Simulation summary

crystal & space group & system & method & result \\
\hline
Tl2Li2NaBr5 & Cm, #8 & - & DFT-PBEsol & average volume per atom 27.7 Å^3/atom \\
TaNbW2C2 & Pm & - & DFT-PBEsol & resistivity ρ at 300 K 12.0 μΩ·cm \\
ZnIrFeHf & F-43m, #216 & - & PBEsol+DMFT & maximum long-time d-shell magnetic moment in the paramagnetic phase 1.155 Bohr magnetons; largest unscreened (instantaneous) d-shell local moment 1.992 Bohr magnetons; quasi-particle mass in units of the bare band mass 1.973 \\
Ti5ZrN6 & P4/mmm, #123 & - & DFT-HSE06 & average volume per atom 9.8 Å^3/atom \\
ThCdK2S4 & P2/m, #10 & - & PET-MAD-S 1.6+D3(BJ) (machine-learned potential) & Debye temperature Θ_D from the average sound velocity 264.0 K \\
ZnTe & F-43m & +1.6% uniaxial strain along [111], other dimensions held & DFT-PBEsol & lowest ω_opt(Γ) (< 0 if imaginary) 174.6 cm-1 \\
Zn3Ni2CoZr3 & P-62m, #189 & - & DFT-r2SCAN & near-Fermi-level density of states (DOS, window half-width ≈ 0.2 eV) 0.733 states/eV per atom; spin polarisation near the Fermi level -0.07 %; highest spin magnetic moment among all atomic sites 0.941 Bohr magnetons \\
ZrY2P3 & I4/mmm, #139 & (001)-plane biaxial strain: +1% & DFT-r2SCAN & near-Fermi-level density of states (DOS, window half-width ≈ 0.2 eV) 0.258 states/eV per atom; E_strain 3.523 meV per atom; avg. in-plane stress (+ = tension) 2.592 GPa \\